Calculated properties

Within rev-vdW-DF2//r2SCAN+rVV10, the ligand transfer F* + HCl → Cl* + HF, which hands Cl to a top Al atom (originally bonded to 3 O and 3 F) on fluorinated α-Al2O3(0001), with 15.3 F per nm² (1.37 nm² cell) (remark: not checked against measurements) is found to have an adsorption energy before reaction (negative if bound) of -0.12 eV, a reaction energy (from the separated reactants to the separated products) of 1.10 eV, a reaction energy (from the separated reactants to the adsorbed products, before desorption) of 1.00 eV and a desorption energy of the gaseous product of 0.10 eV.
The Sn–Al complex (Sn_Ga–Al_Ga) in InGaZnO4 [P2/m, #10] (Ga and Zn ordered in rows, charge +1, atom: Sn with 5 O at 1.98 to 2.12 Å, part of the defect) was studied in r²SCAN, where its Bader charge of Sn (ground state) equals 2.45 e.
The band of the N-C stretch of CH2 bonded to C and N (mixed with the N-C stretch of CH3 bonded to N; skeletal bend at Hf bonded to three N and Si; the higher in wavenumber of 2 such; 3 modes per cell) at the reacting site after the step Si-H* + Hf(NEtMe)4 → Si-Hf(NEtMe)3* + HNEtMe on 2×1-reconstructed (100) face of silicon with one hydrogen atom chemisorbed on every dimer atom (1.2 nm² per periodic cell) was studied in GGA-PBEsol (remark: the product may have lower forms), where its mean length of the stretching bonds equals 1.449 Å.
Within r2SCAN+rVV10, a surface O atom (bonded to Si, and to B of the adsorbate; 2.3 Å below the adsorbate-free surface's top heavy atom) beside reacted BF3 (split into BF2 (on O) and F (on Si)) on a-SiO2 functionalized with OH at 4.1 groups/nm² (at a coverage of 0.69/nm²) (remark: one small patch, and a learned potential made the glass; the surface is metastable, as it has a lower form; other products may be lower) is found to have a bond length O-Si of 1.63 Å and a bond length O-B (to the adsorbate) of 1.35 Å.
Within r2SCAN + a Boltzmann size-effect model, LuOs2Si2 [I4/mmm, #139] (single-crystalline, (001) top surface, in-plane current with I ⟂ [100], specularity parameter p = 0 at all surfaces) (remark: not checked against measurements; its bulk resistivity comes from a calculation that missed its lab check) is found to have a square-wire resistivity at 295 K (5 nm wide) of 49.6 μΩ cm, a square-wire resistivity at 295 K (10 nm wide) of 35.1 μΩ cm and a square-wire resistivity at 295 K (20 nm wide) of 27.8 μΩ cm.
Within scalar-relativistic r2SCAN, an isolated system of one neutral magnesium atom and one neutral germanium atom (head-on impact, CM-frame energies, lowest electronic state obtained) (remark: not checked against measurements) is found to have a distance of closest approach (at 1 eV) of 1.918 Å, a distance of closest approach (at 3 eV) of 1.769 Å, a distance of closest approach (at 10 eV) of 1.501 Å, a distance of closest approach (at 30 eV) of 1.187 Å, a distance of closest approach (at 100 eV) of 0.896 Å and a distance of closest approach (at 300 eV) of 0.679 Å.
Bis(dimethylamino)dimethylsilane adsorbed on amorphous Ta2O5 with 4.7 OH per 100 Å² of surface (in-plane cell area 1.27 nm²) was studied in ωB97M-V//r2SCAN+rVV10 (remark: not checked against measurements; one patch of a glass that a learned potential made; the slab has a lower form), where its molecular adsorption energy (negative if bound) equals -1.32 eV.
gaseous GaC5H12N in the saturated vapor over solid Ga2(C5H10N)2H4 (C5H10N has SMILES C1CC[N-]CC1) (molecular solid, space group: P21/c, formula units per primitive cell: 2) was studied in rev-vdW-DF2 (remark: this method missed its lab check on differences between like compounds; melting and decomposition are ignored; this method overstates metal-organics' vapor pressures, on average over tenfold; this functional's sublimation energies depend on the pseudopotentials), where its mole fraction (at the temperature where the vapor pressure is 1 Torr) equals 3.6e-06.
Within LAK on r2SCAN geometries, an O vacancy (charge +1) in amorphous 2:1:3 indium-gallium-zinc oxide (remark: not checked against measurements; a learned potential made the glass; such forms are almost never the stable ones; most sites may ionize in a larger cell; some sites aren't minima in HSE06) is found to have a standard deviation of the whole ESR pattern from In, Ga and H hyperfine splittings (mean over 17 sites) of 243.4 mT, a standard deviation of the whole ESR pattern from In, Ga and H hyperfine splittings (lowest of 17 sites) of 39.1 mT, a standard deviation of the whole ESR pattern from In, Ga and H hyperfine splittings (highest of 17 sites) of 513.2 mT and a scatter (1σ) of the standard deviation of the whole ESR pattern from In, Ga and H hyperfine splittings (over 17 sites) of 156.1 mT.
zinc blende Al0.67Sc0.33N with Ti on 4.17% of the cation sites and C on 4.17% of the anion sites (stress-free, one quasi-random Al30Sc16Ti2C2N46 cell) was studied in DFT-LDA (remark: not checked against measurements), where its lattice constant a equals 4.511 Å.
Within r²SCAN, Nb5GaSn2 [I4/mcm, #140] (DFT-r2SCAN optimised crystal structure) is found to have a mean Fermi velocity of 3.63 ×10⁵ m/s.
the gas-phase electron-impact dissociative ionization SnH2(CF3) + e⁻ → SnH2⁺ (weakly bound complex) + CF3 + 2e⁻ was studied in ωB97M-V//ωB97X-D3(BJ) (remark: not checked against measurements), where its thermochemical threshold energy at 0 K equals 9.43 eV.